At the PBEsol level, hexagonal Cs5NaSe3 [P-62m] (in the Rb5NaSe3 lattice) (remark: doubtful) shows a mean electronic relative permittivity of 4.345 and a long-wavelength refractive index (mean over directions) of 2.085.
According to PBE+D3, cubic Li3Cd [Fm-3m] has a calculated band gap of 0.00 eV.